Within r²SCAN, Cs3Al3OSe4S in #2 is found to have a V/N of 32.9 Å³ per atom. Within PBEsol, with the gap widened to HSE06's, chalcopyrite-type CuPN2 (carriers: holes) is found to have an ε_∞ (scissor-corrected to the HSE06 gap) of 5.7 and a static permittivity ε_s (HSE06-corrected band gap) of 10.1.